First-principles data

hybrid DFT (HSE06) predicts that a F substitutional on C in 4H-silicon carbide (4H polytype, hexagonal (h) C site, charge +1, F relaxed off the site) (remark: from a small supercell, whose images affect the defect strongly) has a minimum fluorine–silicon separation within the combined coordination environment of F and its starting site of 1.75 angstrom, a F–Si bond-stretching force constant (closest Si atom among the neighbours of F and of its original site) of 5.5 eV/Å², a F–Si distance for the 2nd nearest Si atom among the neighbors of F and of its initial site of 1.83 angstrom, a F–Si stretching force constant for the 2nd nearest Si atom among the neighbors of F and of its initial site of 1.1 eV/Å², a minimum fluorine–carbon separation within the combined coordination environment of F and its starting site of 2.46 angstrom and a F–C bond-stretching force constant (closest C atom among the neighbours of F and of its original site) of 4.9 eV/Å².